Calculations on intermetallic Ca$_{3}$YPt$_{4}$ (space group I4/mmm, no. 139) with PET-OMAD-S (machine-learned potential) yield a lowest zone-centre optic mode frequency (negative when imaginary) of 51.95 1/cm.

Calculations on TaTi3SiC2 (space group Cmcm) with PET-MAD-S 1.6 (machine-learned potential) yield a lowest zone-centre optic mode frequency (negative when imaginary) of 105.7 1/cm.

With PET-OMat-S (machine-learned potential), we obtain for In$_{4}$BNSb$_{4}$ (space group R3m, no. 160) a lowest zone-centre optic mode frequency (negative when imaginary) of 19.19 1/cm.

Calculations on the lanthanum ruthenium indium boride LaRu$_{2}$In$_{2}$B (space group P4/mmm, no. 123) with PET-OMat-S (machine-learned potential) yield a lowest zone-centre optic mode frequency (negative when imaginary) of 66.74 1/cm.

With PET-MAD-S 1.6 (machine-learned potential), we obtain for the lead mercury tin selenide Pb$_{2}$Hg$_{2}$SnSe$_{5}$ (space group R3m, no. 160) a lowest zone-centre optic mode frequency (negative when imaginary) of -45.75 1/cm.

With rVV10, we obtain for intermetallic FePt$_{2}$Mn (space group Pmmm, no. 47) (remark: not the ground state) a lowest zone-centre optic mode frequency (negative when imaginary) of 82.50 1/cm.

With MACE-MPA-0 (machine-learned potential), we obtain for PbCdSTe (space group R3m, no. 160) a lowest zone-centre optic mode frequency (negative when imaginary) of 17.78 1/cm.

Calculations on intermetallic Pt$_{3}$Pd$_{4}$ (space group R3, no. 146) with hybrid DFT (HSE06) yield a lowest zone-centre optic mode frequency (negative when imaginary) of 93.00 1/cm.